Computed values

| compound | space group | method | result |
|---|---|---|---|
| Ag(PF<sub>6</sub>)<sub>2</sub> | P-1 | r2SCAN+rVV10 | E<sub>exf</sub> 13.5 meV/Å²; E<sub>exfoliation</sub> 20 meV/atom; monolayer ionization potential 10.37 eV; E<sub>vac</sub> − E<sub>CBM</sub> (monolayer) 9.22 eV |
| BiAlO3 | R-3 | r2SCAN+rVV10 | E<sub>exf</sub> 17.7 meV/Å²; E<sub>exfoliation</sub> 38 meV/atom; monolayer ionization potential 4.83 eV |
| Hf3ZrBi4 | Pmmn | r2SCAN+rVV10 | E<sub>exf</sub> 31.0 meV/Å²; E<sub>exfoliation</sub> 114 meV/atom; monolayer density of states at the Fermi level 0.52 per eV per atom; monolayer WF 4.56 eV; layer thickness d (between outermost atomic centres) 4.52 Å |
| CoVSe<sub>4</sub> | Cm | r2SCAN+rVV10 | E<sub>exf</sub> 24.0 meV/Å²; E<sub>exfoliation</sub> 78 meV/atom; electrostatic potential step across the monolayer 0.01 eV; layer thickness d (between outermost atomic centres) 3.27 Å; centre-to-centre layer separation in the crystal 5.93 Å |